## NbRhCo4 intermetallic [F-43m], spins up-up-down-down
PBEsol results
theoretical VBM–CBM gap: 0.0 eV

## V4W intermetallic [I4/m]
WC results
theoretical VBM–CBM gap: 0.0 eV

## PbHg3SSe3 [P3m1]
MS0 results
theoretical VBM–CBM gap: 0.2 eV

## In2Ga2Al3As7 [R3m]
PBEsol results
theoretical VBM–CBM gap: 0.3 eV